According to r²SCAN, a freestanding 0.8-nm-diameter nanowire oriented along the [110] direction of cubic AlOs [Pm-3m, cubic] (longitudinal transport at 300 K, one 16-atom Al8Os8 unit per period) (remark: not checked against measurements; partly reconstructed from the ideal cut; magnetic here, unlike the bulk, perhaps spuriously; functionals differ widely on its moments; its moments gain little, and may vanish with more k-points) has a ballistic Landauer conductance of 4.30 G₀, a conductance per unit cross-section in the ballistic limit of 0.655 ×10¹⁵ S/m², a Sharvin conductance per unit area relative to the bulk value of 0.482, a σ/σ_bulk in the constant relaxation time approximation with τ = τ_bulk of 0.274 and a majority-spin fraction of the ballistic conductance of 43 %.